{"compound": "CoFeS4", "space_group": "P2_1/c, No. 14", "method": "DFT-r2SCAN", "bulk modulus B [GPa]": 130}
{"compound": "KYCu2O4", "space_group": "P4/mmm, No. 123", "method": "r2SCAN+U", "K 3p orbital occupancy per atom": 5.9, "centre of gravity of the occupied K 3p states with respect to the top of the valence band [eV]": -12.61, "Y 4d orbital occupancy per atom": 1.2, "centre of gravity of the occupied Y 4d states with respect to the top of the valence band [eV]": -3.22, "Cu 3d orbital occupancy per atom": 9.2, "centre of gravity of the occupied Cu 3d states with respect to the top of the valence band [eV]": -4.03}
{"compound": "NaLiSe", "space_group": "Pnma, No. 62", "method": "DFT-r2SCAN", "mean Bader atomic volume of sodium [Å3]": 9.7, "mean Bader atomic volume of lithium [Å3]": 3.8, "mean Bader atomic volume of selenium [Å3]": 45.0}
{"compound": "Hf2Cu2Ga3", "space_group": "C2/m, No. 12", "method": "DFT-r2SCAN", "abs(CQ) for Cu [MHz]": 11.3, "highest nuclear quadrupole resonance frequency of copper [MHz]": 5.65}
{"compound": "La3CrIn3Ge2", "space_group": "P-62m", "method": "DFT-r2SCAN", "partial DOS of La 5d states at EF per eV and La atom": 0.51, "partial DOS of La 4f states at EF per eV and La atom": 0.046, "partial DOS of Cr 3d states at EF per eV and Cr atom": 0.32, "partial DOS of In 5s states at EF per eV and In atom": 0.018, "partial DOS of In 5p states at EF per eV and In atom": 0.18, "partial DOS of Ge 4s states at EF per eV and Ge atom": 0.018}
{"compound": "Co3Rh4", "space_group": "I4/mmm, No. 139", "method": "DFT-r2SCAN", "formation energy from the elements [eV/atom]": 0.04}
{"compound": "In2MoO6", "space_group": "P4_2/mnm, No. 136", "method": "DFT-r2SCAN", "K/G": 2.55, "longitudinal sound velocity [km/s]": 6.75, "transverse acoustic velocity [km/s]": 3.43, "average acoustic velocity [km/s]": 3.84, "Debye characteristic temperature [K]": 495, "κph,min [W/m·K]": 1.4}
{"compound": "barium orthothiosilicate", "space_group": "Pnma, No. 62", "method": "r2SCAN+rVV10", "Ba 5p orbital occupancy per atom": 6.0, "centre of gravity of the occupied Ba 5p states with respect to the top of the valence band [eV]": -12.06, "Si 3p orbital occupancy per atom": 2.3, "S 3p orbital occupancy per atom": 5.1, "centre of gravity of the occupied S 3p states with respect to the top of the valence band [eV]": -1.82}
{"compound": "Sc5Pd4Al", "space_group": "P4/mmm, No. 123", "method": "DFT-r2SCAN", "wavelength of the reflectance dip [nm]": 420, "reflectance R(λ_dip) [%]": 28}
{"compound": "HgZnCoF6", "space_group": "P-31c, No. 163", "method": "DFT-HSE06", "theoretical band gap Eg [eV]": 2.49}
{"compound": "Ba2CaCoV2F14", "space_group": "C2/c", "method": "r2SCAN+U", "electric field gradient Vzz at Ba [×10²¹ V/m²]": 4.72, "barium electric field gradient (EFG) asymmetry parameter": 0.61, "abs(CQ) for Ba [MHz]": 26.9, "highest nuclear quadrupole resonance frequency of barium [MHz]": 14.3, "electric field gradient Vzz at Ca [×10²¹ V/m²]": -3.22, "calcium electric field gradient (EFG) asymmetry parameter": 0.84}
{"compound": "NaMn2CrF8", "space_group": "Cmmm", "method": "r2SCAN+U", "Cr–F nearest-neighbor distance [Å]": 1.91, "Mn–F nearest-neighbor distance [Å]": 2.07, "Na–F nearest-neighbor distance [Å]": 2.14}
{"compound": "Ca2Pt3AgSi4", "space_group": "P-4m2, No. 115", "method": "DFT-r2SCAN", "elastic stiffness constant C11 [GPa]": 193, "elastic stiffness constant C12 [GPa]": 71.4, "elastic stiffness constant C13 [GPa]": 108, "elastic stiffness constant C33 [GPa]": 201, "elastic stiffness constant C44 [GPa]": 53.2, "elastic stiffness constant C66 [GPa]": 28.4}
{"compound": "Y6PtP2Se3", "space_group": "C2/m", "method": "DFT-r2SCAN", "real permittivity ε′ at 633 nm": 2.5, "imaginary part of the dielectric function at 633 nm": 4.5}
{"compound": "MgHf2FeIr2Al2", "space_group": "P-4m2, No. 115", "method": "DFT-r2SCAN", "Fe–Al nearest-neighbor distance [Å]": 2.69, "Hf–Fe nearest-neighbor distance [Å]": 2.69, "Hf–Ir nearest-neighbor distance [Å]": 2.69, "Ir–Al nearest-neighbor distance [Å]": 2.69, "Mg–Hf nearest-neighbor distance [Å]": 2.78}
{"compound": "Ra2Cu2PuS5", "space_group": "C2/m, No. 12", "method": "r2SCAN+rVV10", "formation energy from the elements [eV/atom]": -1.66}